Simulation summary

LAK on r²SCAN geometries gives an O atom (neighbours Zn at 1.92 Å (which has 5 O), Zn at 1.94 Å (4 O), Zn at 1.99 Å (5 O), Zn at 2.00 Å (5 O); 2.33 Å from the defect) at interstitial H (charge 0; as H on metal; nearest metals Zn at 1.8 Å, Zn at 2.4 Å, Ga at 2.7 Å, Ga at 2.8 Å and In at 3.3 Å) in amorphous In-Ga-Zn-O (In:Ga:Zn = 1:3:6) (remark: a learned potential made the glass; the structure isn't a minimum in HSE06; this form is never the stable one in HSE06) a ¹⁷O isotropic hyperfine coupling constant of -64.0 MHz, a smallest-magnitude principal value of the ¹⁷O hyperfine tensor of -40.0 MHz, an intermediate-magnitude principal value of the ¹⁷O hyperfine tensor of -41.0 MHz and a ¹⁷O hyperfine tensor eigenvalue of greatest magnitude of -111 MHz.

DFT (r2SCAN) predicts that an O atom (neighbours Ga at 1.84 Å (which has 3 O), Ga at 1.89 Å (4 O), In at 2.19 Å (5 O); 2.79 Å from the defect) at an O vacancy (charge +1; the missing O was bonded to 1 In, 1 Ga and 2 Zn; nearest metals Ga at 1.8 Å, In at 2.1 Å, Zn at 2.3 Å, Zn at 2.5 Å and In at 3.6 Å) in a-InGaZnO₄ cooled at a rate of 270 × 10¹² K/s (remark: not checked against measurements; a learned potential made the glass; this form is never the stable one in HSE06) has a ¹⁷O isotropic hyperfine coupling constant of -62.8 MHz, a smallest-magnitude principal value of the ¹⁷O hyperfine tensor of -53.9 MHz, an intermediate-magnitude principal value of the ¹⁷O hyperfine tensor of -54.4 MHz and a ¹⁷O hyperfine tensor eigenvalue of greatest magnitude of -80.1 MHz.

DFT (r2SCAN) predicts that an O atom (neighbours Ga at 1.80 Å (which has 3 O), Ga at 2.04 Å (5 O), Ga at 2.09 Å (5 O); 2.95 Å from the defect) at an O vacancy (charge +1; the missing O was bonded to 3 Ga and 1 Zn; nearest metals Ga at 1.6 Å, Ga at 1.9 Å, Zn at 2.6 Å, Ga at 2.8 Å and Ga at 3.6 Å) in amorphous Ga-Zn mixed oxide with a molar Ga-to-Zn ratio of 5:1 (remark: not checked against measurements; a learned potential made the glass; this form is never the stable one in HSE06) has a ¹⁷O isotropic hyperfine coupling constant of -36.3 MHz, a smallest-magnitude principal value of the ¹⁷O hyperfine tensor of -13.3 MHz, an intermediate-magnitude principal value of the ¹⁷O hyperfine tensor of -14.2 MHz and a ¹⁷O hyperfine tensor eigenvalue of greatest magnitude of -81.4 MHz.

HSE06 on r²SCAN geometries gives an O atom (neighbours Zn at 1.99 Å (which has 4 O), Zn at 2.07 Å (4 O), In at 2.18 Å (6 O), In at 2.26 Å (4 O); 2.71 Å from the defect) at an O vacancy (charge +1; the missing O was bonded to 2 In and 1 Zn; nearest metals In at 2.0 Å, Zn at 2.1 Å, In at 2.2 Å, In at 3.1 Å and In at 3.3 Å) in amorphous In-Zn mixed oxide with a molar In-to-Zn ratio of 1:1 (remark: not checked against measurements; a learned potential made the glass; it may ionize in a larger cell; this form is never the stable one in HSE06) a ¹⁷O isotropic hyperfine coupling constant of -46.6 MHz, a smallest-magnitude principal value of the ¹⁷O hyperfine tensor of -35.2 MHz, an intermediate-magnitude principal value of the ¹⁷O hyperfine tensor of -35.5 MHz and a ¹⁷O hyperfine tensor eigenvalue of greatest magnitude of -69.2 MHz.